Simulation summary

LDA predicts that a neutral missing Hf atom in NaAu<sub>3</sub>HfTe<sub>4</sub> in P-43m (36-atom cell) (remark: doubtful: the moment doesn't fit the electron count, so bands are partly filled on this k-mesh) has a computed width of the largest electronic gap close to E<sub>F</sub> of 0.276 eV and a computed energy of the lowest unoccupied state relative to the highest occupied state of 0.000 eV.
PET-MAD-S 1.6+D3(BJ) (machine-learned potential) predicts that Zr<sub>3</sub>Pt<sub>2</sub>Se<sub>10</sub> in C2/m has an incompressibility of 33 GPa.
PBEsol+D3(BJ) gives the (11-20) face of KNaGe<sub>2</sub>As<sub>2</sub> in P3m1 (5.7 Å film) a conduction band minimum below the vacuum level of 2.5 eV.
r2SCAN gives the (110) face of TlCuZrSe<sub>3</sub> in Cmcm (7.4 Å film) an IP of 5.3 eV.
rev-vdW-DF2 predicts that Ge on the Al site in RuCuAl<sub>2</sub> in Fm-3m (1 in 16) has a density of states within about 0.4 eV of the Fermi energy of 0.430 states/eV per atom.
HSE06 gives K on the Cs site in cesium fluoroborate in Pnma (1 in 4) a computed width of the largest electronic gap close to E<sub>F</sub> of 10.09 eV and a computed energy of the lowest unoccupied state relative to the highest occupied state of 10.09 eV.
r2SCAN predicts that P substituting for Se in a sheet of MoSSe (1 in 12) has an IP of 5.8 eV.
PBEsol+D3(BJ) predicts that a neutral Sr vacancy in SrCaGa4 in F-43m (48-atom cell) (remark: doubtful) has a density of states within about 0.4 eV of the Fermi energy of 0.550 states/eV per atom.
PET-MAD-S 1.6 (machine-learned potential) gives a neutral missing Nb atom (site 1 of 3) in Nb<sub>7</sub>Rh in R-3m (32-atom cell, Rh-rich) a formation energy E<sub>f</sub> of 2.7 eV.
HSE06 predicts that HfTi<sub>2</sub>NbN<sub>4</sub> in P4mm has a density of states within about 0.4 eV of the Fermi energy of 0.320 states/eV per atom.
PBEsol gives the (10-11) face of Mg<sub>3</sub>Pd<sub>4</sub>Al<sub>2</sub> in P-3m1 (10.3 Å film) a surface energy σ of 1.6 J m⁻².
r2SCAN gives IrRu<sub>3</sub>Cu<sub>2</sub> in P-3m1 a density of states within about 0.4 eV of the Fermi energy of 0.887 states/eV per atom.
vdW-DF-C09 gives Co6Ni3Cu in Amm2 a density of states within about 0.4 eV of the Fermi energy of 1.088 states/eV per atom, a degree of spin polarisation around E<sub>F</sub> of -67.41 % and a maximum local spin moment of 1.607 μ_B.
HSEsol gives neutral Zr on the Cu site in MgZr<sub>4</sub>Cu in P4/mmm (24-atom cell) a density of states within about 0.4 eV of the Fermi energy of 0.761 states/eV per atom.
PBEsol predicts that Hf2PdNi3Al2 in P3m1 has a density of states within about 0.4 eV of the Fermi energy of 0.571 states/eV per atom.
HSE06 gives neutral Zn on the Ti site (site 2 of 2) in Ti<sub>4</sub>ZnInO<sub>2</sub> in P-6m2 (32-atom cell) a density of states within about 0.4 eV of the Fermi energy of 0.445 states/eV per atom.
HSE06 gives Sc<sub>2</sub>MoGa<sub>5</sub> in I4mm a density of states within about 0.2 eV of the Fermi energy of 0.349 states/eV per atom.
HSE06 predicts that the (100) surface of V4Ru4Ni5 in I4/m (9.2 Å film) has a computed bandgap energy of 0.0 eV.
SCAN+rVV10 predicts that a neutral Si interstitial in Ta2RuNiSi2 in R3m (24-atom cell, from the pure elements) (remark: doubtful: it includes the strain energy of another functional's geometry) has a formation energy E<sub>f</sub> of 1.7 eV.
HSE06 gives the (010) surface of Sc2IrCoGa4 in Amm2 (8.1 Å film) (remark: doubtful: it includes the strain energy of another functional's geometry) a surface energy σ of 1.7 J m⁻².
r2SCAN gives La<sub>2</sub>RuPd in Fm-3m a computed bandgap energy of 0.0 eV.
r2SCAN gives a thin (100)-oriented layer of SrPdZnSn<sub>2</sub> (about 9 Å thick (on the ordered crystal's own axes), with Ni for the outermost Pd) a work function of 3.8 eV.
r2SCAN gives FeCo<sub>4</sub>Pt<sub>5</sub> in Pmmm a total magnetic moment per atom of 1.3 Bohr magnetons per atom.
r2SCAN+SOC predicts that Sr2Sb2Te in I4/mmm (remark: doubtful: it includes the strain energy of another functional's geometry) has an E<sub>form</sub> of -1.2 eV atom⁻¹.